monoclinic CaLi2I4 (C2/m, No. 12) by HSE12s → calculated minimum direct band gap 5.148 eV
ScIn2N3 (P3m1) by HSE06 → calculated minimum direct band gap 1.697 eV
orthorhombic K2CsBr3 (Immm, No. 71) by HSE06 → calculated minimum direct band gap 5.397 eV
trigonal ordered Mg0.5Cd0.25Zn0.25Se (P3m1, No. 156), (11-20) face, film thickness 8.3 Å by HSE06 → calculated minimum direct band gap 3.069 eV